Calculated properties

Task: estimate the PBE0-D3(BJ)//ωB97X-D3(BJ) result for the vapor-phase conversion of ScCl3 and Al(C2H5)3 into Sc(C2H5)Cl2 and Al(C2H5)2Cl by exchange of ligands (remark: not checked against measurements).
Answer: reaction enthalpy at 298 K 21.0 kJ/mol

Task: estimate the ωB97M-V//PBE0-D3(BJ) result for the gas-phase reaction Bi(OtBu)3 + H2O → Bi(OH)(OtBu)2 + tBuOH (remark: not checked against measurements).
Answer: reaction enthalpy at 298 K 1.9 kJ/mol, Gibbs energy of reaction at 298 K and 1 bar -9 kJ/mol, Gibbs energy of reaction at 500 K and 1 bar -19 kJ/mol and Gibbs energy of reaction at 700 K and 1 bar -30 kJ/mol